PBEsol run on OH-terminated α-cristobalite SiO2(101) with 4.9 single Si-OH groups per nm², band of the O-H stretch of weakly hydrogen-bonded OH bonded to B (one mode per cell) at the reacting site before the step B-O-H* + Hf(NMe2)4 → B-O-Hf(NMe2)3* + HNMe2 (earlier: BCl3 binds at O-H and loses Cl as HCl, then H2O replaces the grafted group's Cl with OH, releasing HCl (twice)), computational cell 1.6 nm² in area (remark: not checked against measurements) finished: infrared intensity (per cell, field normal to the surface) = 34 km/mol